A surface Ir atom (bonded to 9 Ir, and to N of the adsorbate; 0.1 Å above the adsorbate-free surface's top heavy atom; one of 2 alike) beside intact adsorbed Al(NMe2)3 on uncovered (111) face of iridium (0.98 nm⁻² coverage) was studied in PBEsol ΔSCF on r2SCAN+rVV10 geometries (remark: its lab check passed, but had no case like this), where its BE(Ir 4f7/2) relative to the Fermi edge with single-line experimental calibration equals 60.68 eV and its Ir 4f7/2 core-level shift with respect to the substrate line equals -0.13 eV.